[MACE-MPA-0 (machine-learned potential)] Hf2N4Sc3 (No. 12): V/N = 13.0 Å³/atom